{"compound": "iron lead telluride Fe3PbTe2", "space_group": "P63/mmc", "method": "r²SCAN+rVV10", "atomic volume [Å³/atom]": 22.6}
{"compound": "Hf2NbGeO8", "space_group": "Cmmm", "method": "r²SCAN", "atomic volume [Å³/atom]": 11.6}